First-principles data

- V4C3 (vanadium carbide) [C2/m]: WC (remark: doubtful: it includes the strain energy of another functional's geometry) structural energy difference relative to the Cmmm form 33.29 meV atom⁻¹